DFT results

## TlCl₂Br (space group Cm, #8)
SCAN+rVV10 results
me*: 0.46 m0

## InBN₂ (space group P4̄m2, #115)
LDA results
me*: 0.17 m0

## Be2RuH6 (space group Fm-3m)
BLYP results
remark: doubtful
me*: 0.76 m0

## SbSeS (space group Cm)
LDA results
me*: 0.22 m0

## In₅GaSe₆ (space group Cm, #8)
r²SCAN+D3(BJ) results
me*: 0.19 m0

## ordered Sn₀.₇₅Si₀.₂₅O₂ (space group Immm, #71)
PBEsol+D3(BJ) results
me*: 0.22 m0

## CsH₂I (space group Pmmn, #59)
r2SCAN results
me*: 1.19 m0

## ScSbO₄ (space group P2₁/c, #14)
WC results
me*: 0.45 m0